When RhPdNi₂Sn₂ in P4mm is calculated with PET-OMat-S (machine-learned potential), the G_VRH is 18.43 GPa, the polycrystalline Young's modulus (Hill) is 53.04 GPa, the elastic modulus C11 is 163.6 GPa, the elastic modulus C12 is 141.5 GPa, the elastic modulus C13 is 119.5 GPa and the elastic modulus C33 is 215.6 GPa.